{"formula": "Ga1 In1 N6 Sc4", "sg": "C2/m", "xc": "r²SCAN", "electron band mass [m0]": 0.45}
{"formula": "Ge2 Sn2 Sr1", "sg": "P-3m1", "xc": "WC", "V/N [Å3/atom]": 28}
{"formula": "Hf1 Mg1 N2", "sg": "R-3m", "case": "-1% [0001] uniaxial strain", "xc": "rVV10", "V/N [Å3/atom]": 11}
{"formula": "Ba1 I1 Se1", "sg": "Immm", "case": "same cell size and shape as BaTeI", "xc": "GW (G0W0@HSE06)", "calculated minimum direct energy gap [eV]": 4.198}
{"formula": "Hg1 Mn3 S2 Se2", "sg": "R3m", "xc": "HSE06", "remark": "not the ground state", "largest single-site spin moment (m_max) [Bohr magnetons]": 4.604}
{"formula": "magnesium gallium selenide", "sg": "Fd-3m", "xc": "HSE06", "E_form [eV atom⁻¹]": -0.8}
{"formula": "Ga1 La4 Zn3", "sg": "R-3m", "xc": "GGA-PBEsol", "DOS near EF (about ±0.2 eV) [states/eV per atom]": 1.013, "Hill shear modulus [GPa]": 27.08, "modulus of elasticity (Hill average) [GPa]": 69.59, "C11 [GPa]": 98.50, "C12 [GPa]": 35.60, "C13 [GPa]": 27.90}
{"formula": "Al1 C4 Nb1 Ti6", "sg": "P-6m2", "xc": "GGA-PBEsol", "DOS near EF (about ±0.4 eV) [states/eV per atom]": 0.464, "Hill shear modulus [GPa]": 77.42, "modulus of elasticity (Hill average) [GPa]": 202.2, "C11 [GPa]": 343.4, "C12 [GPa]": 134.7, "C13 [GPa]": 77.72}
{"formula": "Bi1 C1 O3", "sg": "R-3m", "xc": "LDA", "E_form [eV atom⁻¹]": -1.5}
{"formula": "zinc zirconate", "sg": "R3c", "xc": "GGA-PBEsol", "electron band mass [m0]": 0.48}
{"formula": "Ba4 Se3 Te1", "sg": "I4/mmm", "case": "-0.5% [110] uniaxial strain", "xc": "mBEEF", "calculated bandgap [eV]": 2.6}
{"formula": "Cd1 Hg1 Te4 Zn2", "sg": "P-42m", "xc": "r²SCAN", "E_form [eV atom⁻¹]": -0.5}
{"formula": "FrLiZnTeSe", "sg": "C2221", "xc": "DSH", "calculated minimum direct energy gap [eV]": 3.166}
{"formula": "NaLiCu2S2", "sg": "Imm2", "xc": "HSE12s", "V/N [Å3/atom]": 17}
{"formula": "Cr1 Hf2 N3", "sg": "Immm", "case": "+1.5% biaxial strain in (001), no Poisson relaxation", "xc": "r²SCAN", "calculated bandgap [eV]": 0.0}
{"formula": "Ge1 Se5 Sr4", "sg": "I4", "xc": "GGA-PBEsol", "calculated bandgap [eV]": 2.1}
{"formula": "Mg3PtPd2", "sg": "P4/mmm", "xc": "r²SCAN", "polarization-averaged intraband plasma energy [eV]": 6.891, "in-plane Drude plasma frequency [eV]": 6.274, "ħω_p,c [eV]": 7.983, "product of resistivity and electron mean free path, averaged over directions [10⁻¹⁶ Ω m²]": 12.30, "ρλ perpendicular to the c-axis [10⁻¹⁶ Ω m²]": 14.44, "bulk resistivity × MFP, c direction [10⁻¹⁶ Ω m²]": 9.497}
{"formula": "Ga2 Se1 Te2", "sg": "R-3m", "case": "same cell size and shape as Sb2SeTe2", "xc": "rVV10", "⟨dNN⟩ [angstrom]": 2.875, "mean distance d_avg of the 6 nearest atoms from the Ga site [angstrom]": 2.945}
{"formula": "calcium diphosphate", "sg": "C2/m", "xc": "r2SCAN+D3(BJ)", "lowest zone-center optical phonon frequency (negative if imaginary) [cm⁻¹]": 89.49, "one-third of the trace of the high-frequency dielectric tensor": 2.647, "polarization-averaged long-wavelength refractive index": 1.627, "lab value": "Ca2P2O7 (phase not stated): refractive index 1.6"}
{"formula": "φ-AgIn2", "case": "-3% biaxial strain in (001), no Poisson relaxation", "xc": "GGA-PBEsol", "remark": "without LO-TO splitting", "maximum zone-center phonon frequency (no LO-TO splitting) [cm⁻¹]": 191}
{"formula": "O8 Si1 Sn3", "sg": "C2/m", "xc": "r²SCAN", "bulk modulus B [GPa]": 223}
{"formula": "Mo5 Nb1 Ta2", "sg": "C2/m", "xc": "HSE06", "bulk modulus B [GPa]": 254}
{"formula": "NaICl2", "sg": "P63/mmc", "xc": "r2SCAN+SOC", "orientationally averaged effective hole mass (harmonic average) [m0]": 1.110}
{"formula": "strontium superoxide", "sg": "C2/c", "xc": "r2SCAN+D3(BJ)-ATM", "E_form [eV atom⁻¹]": -1.1}